First-principles data

When rhombohedral LuCu6Ta7O22 (#148) is calculated with r²SCAN, the formation energy is -2.47 eV atom⁻¹. We ran HSE on orthorhombic LiCu5HfWTe8 (#44) and found that its formation energy is -0.41 eV atom⁻¹. We ran r2SCAN+rVV10 on magnesite (MgCO3) and found that its formation energy is -2.26 eV atom⁻¹. When it is measured, the formation enthalpy is -1095.8 kJ/mol (magnesite, 298.15 K). We ran r²SCAN on monoclinic CaTa2N4 (#12) and found that its formation energy is -1.35 eV atom⁻¹. We ran r²SCAN on Ca3InO4 (Fm-3m) and found that its formation energy is -2.71 eV atom⁻¹. When tetragonal ZrGeTe (#129) is calculated with r²SCAN, the formation energy is -0.89 eV atom⁻¹. When Ru2TiGe (P4/mmm) is calculated with r²SCAN, the formation energy is -0.59 eV atom⁻¹. When orthorhombic Y2InN3 (#71) is calculated with r²SCAN, the formation energy is -1.27 eV atom⁻¹. We ran r2SCAN+rVV10 on rhombohedral LuBiCl6 (#148) and found that its formation energy is -1.90 eV atom⁻¹. We ran r²SCAN on CaF2-type PtGa2 and found that its formation energy is -0.63 eV atom⁻¹. When monoclinic CaICl (#12) is calculated with rev-vdW-DF2, the formation energy is -2.13 eV atom⁻¹. When monoclinic AlSb3O6 (#4) is calculated with r2SCAN+rVV10, the formation energy is -1.85 eV atom⁻¹. We ran r2SCAN+rVV10 on AcHgIn (P63mc) and found that its formation energy is -0.66 eV atom⁻¹. We ran r²SCAN on cubic BaLaCu2O6 (#225) and found that its formation energy is -1.86 eV atom⁻¹. When monoclinic AcVO4 (#14) is calculated with r²SCAN, the formation energy is -3.30 eV atom⁻¹. We ran r²SCAN on monoclinic KCuAl2Te4 (#15) and found that its formation energy is -0.61 eV atom⁻¹. We ran vdW-DF-cx on tetragonal Zn2Al2Ge (#139) and found that its formation energy is 0.08 eV atom⁻¹. We ran r²SCAN on Y2MgAg6 (I4/mmm) and found that its formation energy is -0.22 eV atom⁻¹. When cubic HfZr2N4 (#227) is calculated with r²SCAN, the formation energy is -1.78 eV atom⁻¹. We ran r²SCAN on monoclinic Y3BiAl2O9 (#14) and found that its formation energy is -3.25 eV atom⁻¹. We ran r2SCAN+D4 on trigonal Zr2CI2 (#164) and found that its formation energy is -1.06 eV atom⁻¹. We ran r²SCAN on trigonal Sc5O4 (#164) and found that its formation energy is -2.79 eV atom⁻¹. We ran HSEsol on monoclinic Sr3Ca2YAlSn5O18 (#11) and found that its formation energy is -2.50 eV atom⁻¹. We ran HSE06+D3 on Mg4SnGeS6 (P-3m1) and found that its formation energy is -1.20 eV atom⁻¹.